Calculated properties

| crystal | symmetry | system | theory | volume per atom [Å3/atom] |
|---|---|---|---|---|
| tetragonal YUO4 | P4/mmm, no. 123 | - | DFT (PBEsol) | 12 |
| monoclinic CsKLaBiSe4 | P2/m, no. 10 | - | PET-OMat-S+D3(BJ) (machine-learned potential) | 33 |
| monoclinic ordered Si0.75Ge0.25C | Cm, no. 8 | Cm order with 42% unlike pairs | GFN1-xTB (tight binding) | 12 |
| monoclinic Si7C | Pm, no. 6 | at 10 GPa | DFT (PBEsol) | 16 |